Calculated properties

We ran CCSD(T)//ωB97X-D3(BJ) on gas-phase CO⁺ formation via e⁻ + MoCl(CO) → MoCl + CO⁺ + 2e⁻ (remark: not checked against measurements) and found that its thermochemical threshold energy at 0 K is 15.40 eV.
We ran scalar-relativistic PBE0 on an isolated F⁰–Re⁰ atom pair (energies in the center-of-mass system, collision at zero impact parameter, lowest state found) (remark: not checked against measurements; lacks spin-orbit coupling, which matters here) and found that its distance of closest approach (at 1 eV) is 1.446 Å, its distance of closest approach (at 3 eV) is 1.399 Å, its distance of closest approach (at 10 eV) is 1.275 Å, its distance of closest approach (at 30 eV) is 1.108 Å and its distance of closest approach (at 100 eV) is 0.892 Å.
When a single Cu adatom on 1 ML pseudomorphic W/Mo(110) is calculated with transition-state theory on r2SCAN+rVV10 (remark: not checked against measurements; the added element's arrangement is assumed), the rate per path of hopping in the easiest direction (25 °C) is 1.9e+06 s⁻¹, the rate per path of hopping in the easiest direction (100 °C) is 2.7e+07 s⁻¹, the rate per path of hopping in the easiest direction (250 °C) is 5.6e+08 s⁻¹ and the rate per path of hopping in the easiest direction (400 °C) is 3e+09 s⁻¹.
When the removal of one surface atom as AlF3(g) on fluorinated α-Al2O3(0001), with 15.3 bridging F per nm², after adsorbing 5.8 HF per nm² (1.37 nm² cell) is calculated with HSE06//r2SCAN+rVV10 (remark: not checked against measurements; a rebuilt layer, which a real surface needn't reach; an upper bound), the removal energy (at the easiest site found, with any ligands taken from the surface) is 2.62 eV.
When the gas-phase dissociation LuI2⁻ → LuI⁻ + I is calculated with ωB97M-V//ωB97X-D3(BJ) (remark: not checked against measurements; includes a large, rough spin-orbit shift), the dissociation energy at 0 K is 4.63 eV.
When aqueous Si–N cleavage in a silicon nitride cluster model (ring Si(NH2)2NH(SiH2NH), site Si(NH2)2-NH, etching species OH⁻) (3 added explicit waters, c(etchant) = 1 mol/L, along the associative path) is calculated with DLPNO-CCSD(T)/CBS//B3LYP-D4 plus ωB97M-V/SMD solvation (remark: this method missed its lab check), the Gibbs energy of the reactant complex relative to the separated reactants (25 °C) is 33.3 kJ/mol, the Gibbs energy of the first transition state relative to the separated reactants (Si-O forms and H transfer, 25 °C) is 60.0 kJ/mol, the Gibbs energy of the intermediate relative to the separated reactants (adduct, 25 °C) is 9.3 kJ/mol, the Gibbs energy of the second transition state relative to the separated reactants (Si-N breaks and H transfer, 25 °C) is 16.2 kJ/mol and the Gibbs energy of the product complex relative to the separated reactants (25 °C) is -86.2 kJ/mol.
We ran r2SCAN+rVV10 on the reaction Si-F + H2 → Si-H + HF of one molecule with one Si-F bond in FSG (SiOF) with 7 at.% F (modeled as Si36F8O68) (at one 1.59 Å bond picked for a low transition state, with the attacked Si bonded to F at 1.59, O at 1.60, O at 1.60 and O at 1.62 Å, and the leaving F to 1 Si, with the molecule beside it, before it reacts) (remark: the glass is a bond-switching model) and found that its distance from the attacked Si to the leaving F is 1.59 Å, its distance from the attacked Si to the molecule's attacking H is 4.19 Å, its distance from the molecule's attacking H to the transferred H is 0.75 Å and its distance from the leaving F to the transferred H is 5.24 Å.
We ran r²SCAN on an O atom (bonded to 3 In; 3.46 Å from the defect) at interstitial H (charge +1; as a hydroxyl; nearest metals Ga at 2.4 Å, In at 2.6 Å, In at 2.9 Å, Zn at 3.0 Å and Ga at 3.1 Å) in amorphous indium gallium zinc oxide with an atomic ratio of In:Ga:Zn = 2:3:1 (remark: such values missed their lab check; a learned potential made the glass; includes a lasting rearrangement of the glass; the sign means little, as η is near 1) and found that its quadrupole coupling C_Q of ¹⁷O is 3.86 MHz and its field-gradient asymmetry η is 0.95.